Calculated properties

Formula & Space group & System & Theory & Remark & Result \\
\hline
decomposition of *CH$_{3}$C to *CH$_{3}$ and *C over PtSi(011) with Si termination (axis convention b < a < c) & - & - & harmonic transition-state theory on RPBE//rev-vdW-DF2 & - & base-10 logarithm of the per-site reverse rate constant in s⁻¹ at 300 °C and unit coverages -7.6 \\
Rh-for-Nb substitution in amorphous NbN & - & mean over sites & r2SCAN meta-GGA & not checked against measurements; a learned potential made the glass; some hops end in hardly any well; sites were chosen for an easy hop of the host's atom & jump barrier into an adjacent niobium vacancy 0.83 eV; ΔE$_{a}$ vs Nb self-diffusion, vacancy hop (barrier difference − binding) -0.42 eV \\
atomistic model 3 of SiO$_{2}$ on the (001) surface of silicon & - & O atom (bonded to 2 Si at 1.63 to 1.65 Å with an angle of 133°; 3.0 Å from the defect's centre; 1.4 Å into the amorphous SiO2 from the interface) at a Si dangling bond (backed by three Si, a centre of the Pb family) with P in place of the Si (charge 0; 0.8 Å into the Si from the interface) in a stack & r2SCAN ΔSCF on HSE06 geometries & atoms' shifts narrowly missed their lab check; one small model of the interface & ΔE$_{B}$(O 1s) relative to the same atom in the defect-free system 0.04 eV \\
Si & - & aluminum–platinum defect pair (Al$_{\mathrm{Si}}$–Pt$_{\mathrm{Si}}$), charge 0, spin 1/2, about C1 symmetry, nucleus: Si with 4 Si at 2.35 to 2.36 Å, 3.78 Å from the atom with the most spin & PBEsol on HSE06 geometries & the isotropic part lacks core polarization & ²⁹Si a$_{iso}$ -15.9 MHz; axial spin-dipolar term b of the ²⁹Si A-tensor (A∥ = a$_{iso}$ + 2b) -3.37 MHz \\
Ru(0001)/a-SiO$_{2}$/Ru(0001) MIM structure with 1.1 added oxygen atoms per nm² & - & Ru atom (bonded to 9 Ru at 2.55 to 2.75 Å; in the electrode's outer plane) in a stack & LAK ΔSCF on r2SCAN geometries & atoms' shifts narrowly missed their lab check; one small model of the interface & ΔBE (Ru 3d, Fermi-referenced solid minus vacuum-referenced RuO$_{4}$ gas) -15.70 eV; Ru 3d binding energy shift relative to the average peak position in the electrode interior -0.47 eV \\
Cl incorporated on the Si sublattice where Si-terminated CoSi$_{2}$(111) meets β-Si$_{3}$N$_{4}$(0001) in a coincidence lattice & - & one solute atom per 0.49 nm², matched at 4:1 surface cells, rotated by 0°, Si3N4 strained by -1.2% and -1.2% & r2SCAN meta-GGA & not checked against measurements; an idealized interface, with no sites tried inside the Si3N4 & E$_{seg}$ at the most stable segregation site, relative to a substitutional site in bulk CoSi$_{2}$ (negative if bound) -0.55 eV \\
ferroelectric Pca2_1 Hf$_{0.5}$Zr$_{0.5}$O$_{2}$(001) film sandwiched between W(110) electrodes under short-circuit conditions & - & 8 cation planes thick, ordered alloy, bcc W strained to fit the film, abrupt single-domain model, polarization counted from cubic fluorite, with 1/2 F added for each outermost cation at its top interface, polarized toward the top interface & LDA on r2SCAN+rVV10 geometries & not checked against measurements & change in electron barrier height at the top interface relative to the stoichiometric interface 0.05 eV \\
4H-SiC & P6$_{3}$mc, #186 & sulfur replacing silicon (S$_{\mathrm{Si}}$), on the quasi-cubic site of Si, net spin 0 μB at charge +2 and 1 μB at charge +1 & HSE06 hybrid DFT & the same atoms are lower as another defect; the carrier changes its orbital on the way; from an extrapolated curve; such barriers missed their lab check, and real ones can be far lower & E$_{b}$,n (classical, CC diagram, q = +2 before capture) 0.00 eV; non-radiative electron-capture barrier by Marcus theory, starting from charge state +2 0.00 eV; Marcus barrier for hole capture in charge state +1 0.18 eV \\
wurtzite AlN with silicon substituted on 6.25% of cation sites and a compensating cation-vacancy concentration of 2.08% of cation sites & - & (0001) film at -1% biaxial strain, one quasi-random Al44Si3N48 cell, single domain & DFT (PBEsol) & not checked against measurements & C11 384 GPa; C12 145 GPa; C13 104 GPa; C33 371 GPa; C44 104 GPa \\
third transition state in the aqueous cleavage of the Si-C bond of SiF-CH2 at a corner of the cage Si4(CH2)6, whose other corners bear H (a cluster model of SiC) by water & - & 3 further explicit waters, in pure water, associative path; at this point: Si-C breaks and H transfer & B3LYP-D4/C-PCM & - & Si–C distance to the leaving group 2.560 Å; absolute value of the imaginary frequency 615 1/cm \\
hexagonal BN & - & iridium replacing boron (Ir$_{\mathrm{B}}$) & HSE06 hybrid DFT & - & emission bandwidth at room temperature for hole capture by a center of charge -1 0.62 eV \\
electron-impact fragmentation of TeOF$_{4}$ gas into the cation TeOF$_{3}$⁺ and the atomic anion F⁻ & - & - & ωB97M-V//ωB97X-D3(BJ) & not checked against measurements; unsure, as CCSD(T) disagrees; a ground state's spin is unsure & thermochemical threshold at 0 K 10.68 eV \\
loss of one H atom from adsorbed HCOOH to the Mo(110) surface, leaving COOH* and H*, at a fluorine precoverage of 7.1 atoms per nm² & - & 1.12 nm² cell & RPBE//rev-vdW-DF2 & the layer rearranges into a higher form than its reference, and a lower one may exist; the barrier may be too high, as the path starts above the reactants' lowest state & energy barrier for the surface reaction from the adsorbed initial state 0.41 eV \\
the gas-phase dissociative ionization e⁻ + W(CO)4(PH3) → W(CO)4⁺ + PH3 + 2 e⁻ & - & - & ωB97M-V//ωB97X-D3(BJ) & not checked against measurements; far from the other functionals & thermochemical threshold at 0 K 9.40 eV \\
bare Ru(0001) facet & - & reaction Si2H6 → SiH3* + SiH3* (dissociative adsorption), 1.01 nm² cell & RPBE//r2SCAN+rVV10 & not checked against measurements; other bonds change too & energy of the product relative to the separated reactants -3.87 eV \\
gas-phase ion-pair formation e⁻ + CH2Ph → Ph⁺ + CH2⁻ + e⁻ & - & parent molecule: benzyl radical & PBE0-D3(BJ)//ωB97X-D3(BJ) & not checked against measurements & thermochemical threshold at 0 K 12.96 eV \\
a-InGaZnO (In:Ga:Zn = 1:2:1) & - & nearest metal to an H on metal at an O vacancy holding one H (charge +1) & r2SCAN meta-GGA & such values missed their lab check; a learned potential made the glass; some sites include a lasting rearrangement of the glass & mean absolute ⁷¹Ga NQCC (C_Q) across 8 sites where that atom is Ga 18.6 MHz; lower end of the range of unsigned ⁷¹Ga quadrupole couplings C_Q at 8 such gallium sites 3.8 MHz; greatest absolute value of e²qQ/h (C_Q) for ⁷¹Ga among 8 such sites occupied by gallium 29.9 MHz; standard deviation (1σ) of the magnitude of the ⁷¹Ga quadrupolar coupling constant C_Q over 8 sites where that atom is Ga 8.7 MHz \\
AlN & - & sulfur replacing nitrogen (S$_{\mathrm{N}}$), charge +1, no free-carrier scattering, averaged over directions & HSE06 (partly with r2SCAN force constants) + T-matrix and Boltzmann transport & the same calculation in r2SCAN missed its lab check on dopants that give free carriers; the defect's scattering is probably a little low & concentration of defects at which the phonon thermal conductivity at room temperature falls by 10% 8.2e+18 per cm³; concentration of defects at which the phonon thermal conductivity at room temperature falls by 50% 1.5e+20 per cm³ \\
clean Si0.75Ge0.25(001)-2×1 & - & band of the Si-H stretch of SiH bonded to Ge and two Si (one mode per cell) at the reacting site after the step Si2H6(g) → Si2H5* + H* (at the two atoms of one dimer (bare Si and bare Si)), 2.4 nm² cell & r2SCAN+rVV10 & the product may have lower forms & ν̃_harm 2151 1/cm; ν$_{anh}$ (Morse estimate) 2071 1/cm; vibrational wavenumber in the harmonic approximation with hydrogen exchanged for deuterium 1547 1/cm \\
amorphous In-Ga-Zn oxide (In:Ga:Zn = 1:3:2) & - & O atom (bonded to 2 Ga and 2 Zn; 2.79 Å from the defect) at an O vacancy holding two H (charge +2; as one H on metal and a hydroxyl; the missing O was bonded to 1 Ga and 3 Zn; nearest metals Ga at 1.7 Å, Zn at 2.1 Å, Zn at 2.2 Å, Zn at 2.7 Å and Ga at 3.0 Å) & HSE06 on r2SCAN geometries & such values missed their lab check; a learned potential made the glass; includes a lasting rearrangement of the glass & oxygen-17 quadrupolar coupling C_Q 2.23 MHz \\
reaction Mo((CH3)3CN)* → Mo* + (CH3)3CN* on Si-terminated tetragonal MoSi2(112) & - & - & rev-vdW-DF2 & this method missed its lab check; a much lower path may exist & energy barrier for the surface reaction from the adsorbed initial state 1.64 eV \\
dissociation of cyclic CH(SiH$_{3}$)CHCHCHCH* into (Cp)* + SiH$_{3}$* on Co/Si-terminated CoSi$_{2}$(110) & - & - & optB88-vdW//rev-vdW-DF2 & not checked against measurements & ΔE$_{rxn}$ (species adsorbed separately) -0.64 eV \\
interstitial Cu in amorphous Hf$_{2}$Si$_{2}$O$_{5}$N$_{2}$ & - & charge +1, mean over cells' lowest sites & r2SCAN meta-GGA & this method missed its lab check; a learned potential made the glass & distance from Cu to its nearest neighbor 1.90 Å \\
vacant O site near the boundary between non-crystalline Al$_{2}$O$_{3}$ and non-crystalline InGaZn$_{4}$O$_{7}$ & - & 2.2 Å into the amorphous InGaZn4O7 from interface 1, at a site bonded to 4 Zn, Fermi level at the VBM of amorphous InGaZn4O7, against O2 molecules & r2SCAN meta-GGA & one site in one model; not checked against measurements & ΔH$_{f}$ (q = +1) 3.35 eV; ΔH$_{f}$ (q = 0) 4.07 eV \\
the aqueous equilibrium [In(H2O)6]³⁺ + NH2OH ⇌ [In(NH2OH)(H2O)5]³⁺ + H2O & - & ligand, in any protonation state: hydroxylamine & DLPNO-CCSD(T)/CBS//B3LYP-D4 plus ωB97M-V/SMD solvation with no outer waters & the same calculation in ωB97M-V/SMD missed its lab check; the method's mean absolute error on like measurements is 9.5 log units & log₁₀ K$_{bind}$ (25 °C) 3.7 \\
amorphous InGaZnO4 of low density (5.24 g/cm³) & - & O atom (bonded to 4 In; 3.52 Å from the defect) at an O vacancy holding two H (charge 0; as two H on metals; the missing O was bonded to 2 In and 2 Zn; nearest metals In at 1.9 Å, In at 2.2 Å, Zn at 2.3 Å, Zn at 2.3 Å and Ga at 3.4 Å) & LAK on r2SCAN geometries & such values missed their lab check; a learned potential made the glass & oxygen-17 quadrupolar coupling C_Q -2.07 MHz \\
amorphous oxide of Ga and Zn in the atomic ratio 1:5 & - & Zn atom (bonded to 4 O; 2.22 Å from the defect) at an O vacancy (charge +2; the missing O was bonded to 1 Ga and 3 Zn; nearest metals Zn at 2.1 Å, Zn at 2.2 Å, Zn at 2.3 Å, Ga at 2.4 Å and Zn at 3.5 Å) & HSE06 on r2SCAN geometries & such values missed their lab check; a learned potential made the glass; includes a lasting rearrangement of the glass & C_Q(⁶⁷Zn) 34.4 MHz \\
[WO(HO$_{2}$)(H$_{2}$O$_{2}$)(O$_{2}$)(OH)] in water & - & roughly pentagonal bipyramidal, singlet, ligand bound by 3 O and 2 OH, protonated at O and coordinated O ×2; ligand, in any protonation state: peroxide & B3LYP-D4/C-PCM with 12 explicit outer waters & - & ⟨r(W–O_lig)⟩ 1.966 Å; mean bond length from W to the ligand's OH 2.275 Å; average W–O(oxo) bond length 1.717 Å; W–O(H) bond length (avg.) 1.891 Å; n$_{HB}$ donated to outer-shell waters 3; hydrogen-bond number N$_{HB}$ (donor: outer waters, acceptor: solute) 3 \\
amorphous Si$_{3}$N$_{4}$ with NH$_{2}$ and NH surface densities of 4.3 and 4.3 nm⁻², respectively & - & F atom (in F5Mo; bonded to Mo; F-Mo 1.92 Å) of reacted MoF6 (split into F5Mo (on N) and F (on Si)), coverage 0.86 per nm² & r2SCAN on r2SCAN+rVV10 geometries & one small patch, and a learned potential made the glass; the surface is metastable, as it has a lower form; other products may be lower & ground-state Bader charge of F -0.65 e \\
Ca7Ni4Sn13 & P4/m & r2SCAN structure & PBEsol + Boltzmann transport with a constant mean free path & not checked against measurements & orbital contribution to the transverse MR ratio (3-axis avg., B·λ = 100 T·nm) 4.3 %; orbital contribution to the transverse MR ratio (3-axis avg., B·λ = 1000 T·nm) 84 %; relative resistivity change from orbital motion in a longitudinal magnetic field, averaged over three axes at Bℓ = 100 T nm 2.0 %; relative resistivity change from orbital motion in a longitudinal magnetic field, averaged over three axes at Bℓ = 1000 T nm 22 % \\
amorphous In-Ga-Zn oxide (In:Ga:Zn = 1:1:4) & - & Zn atom (bonded to 4 O; 3.37 Å from the defect) at an O vacancy (charge 0; the missing O was bonded to 4 Zn; nearest metals Zn at 1.5 Å, Zn at 1.8 Å, Zn at 1.9 Å, Zn at 2.8 Å and Zn at 3.3 Å) & r2SCAN meta-GGA & not checked against measurements; a learned potential made the glass; with the core hole its sign may differ & initial-state Zn 1s core-level binding energy shift relative to the Zn average in the defect-free film 0.24 eV; initial-state contribution to the Zn 1s binding energy shift, referenced to the same atom with no defect present -0.01 eV \\
theta-Al$_{2}$O$_{3}$ & - & missing oxygen atom (V$_{\mathrm{O}}$), charge +1, spin 1/2, on the O site with 3 Al at a mean 1.83 Å, about Cs symmetry, nucleus: O with 3 Al at 1.76 to 1.89 Å, 3.45 Å from the atom with the most spin, mean of 2 alike & DD-PBE0 on HSE06 geometries & this charge is never the stable one & ¹⁷O Fermi contact term -10.1 MHz; ¹⁷O anisotropic HFCC A$_{aniso}$ (A∥ = A$_{iso}$ + 2A_aniso) -2.12 MHz; oxygen-17 quadrupole coupling constant (QCC) 3.49 MHz; site spin magnetisation (Voronoi-cell integration) 0.017 electrons \\